Ni6Pd6CoFeV2 (I-42m, no. 121)
functional: vdW-DF-cx
remark: doubtful: it includes the strain energy of another functional's geometry
mixing energy relative to VFePd3Ni3 and VCoPd3Ni3 in the P-4m2 structure: 1.867 meV atom⁻¹